Simulation summary

## MgZnO2 (Pmc21) with Mo on 6.25% of the Mg sites (1.3×10²¹ cm⁻³), ordered alloy, periodic array of neutral dopants, at the undoped r2SCAN lattice, site symmetry 1, no spin-orbit coupling
LAK on r²SCAN geometries results
remark: not checked against measurements; another form is close in energy, and other methods may prefer it
mean energy of the lowest Mo d resonance in the majority spin channel of the conduction band relative to the VBM: 4.13 eV
low-energy edge of the first majority-spin molybdenum d level in the conduction band, referenced to the valence band top: 4.12 eV
top of the lowest Mo d level in the majority-spin channel of the conduction band above the valence band maximum: 4.15 eV
electron filling of the lowest-lying majority-spin molybdenum d level within the conduction band: 0.0 %
percentage of the lowest majority-spin Mo d level in the conduction band residing on Mo: 68 %